Computed values

When Pb3SnTi2O9 [P4mm, no. 99] is calculated with DFT (PBE) (remark: doubtful), the lattice constant c is 14.58 Å.
We ran DFT (PBE) on wurtzite aluminium antimonide ((10-10)-plane biaxial strain: -1%) and found that its lattice constant c is 7.161 Å, its density is 4.141 g/cm³, its mean distance to the nearest neighbour is 2.682 Å, its shortest distance from Al to its first shell of neighbours is 2.682 Å, its longest distance from Al to its first shell of neighbours is 2.692 Å and its strain normal to the (10-10) plane is 0.636 %. Measurements on unstrained AlSb (cubic, F-43m) find a density of 4.26 g/cm³ (298 K).
When MnFe2 [P-3m1, no. 164] ((10-10)-plane biaxial strain: +0.75%) is calculated with DFT (PBE), the lattice constant c is 2.449 Å, the density is 8.091 g/cm³, the mean distance to the nearest neighbour is 2.448 Å, the shortest distance from Mn to its first shell of neighbours is 2.449 Å, the longest distance from Mn to its first shell of neighbours is 2.464 Å and the strain normal to the (10-10) plane is -0.589 %.
We ran DFT (PBEsol) on ScAlN2 [P4/mmm, no. 123] (uniaxially strained by -1% along [100]) and found that its lattice constant c is 4.324 Å, its density is 4.207 g/cm³, its mean distance to the nearest neighbour is 2.136 Å, its shortest distance from Al to its first shell of neighbours is 2.136 Å, its longest distance from Al to its first shell of neighbours is 2.162 Å and its mean transverse strain is 0.182 %.